Computed values

Formula	Symmetry	Case	Functional	Result
H2INa3(010) slab	Immm	film 9.4 angstroms in thickness	TASK	ionization potential 5.2 eV
As6BGa4In	Pm	-	DFT-PBEsol	calculated band gap 0.0 eV